First-principles data

Task: estimate the DFT-PBEsol result for Al5B2P2N5 [No. 160].
Answer: volume 11.0 Å³ per atom

Q: What does DFT (LDA) give for InAsO4 [No. 88]?
A: The bulk modulus is 172 GPa.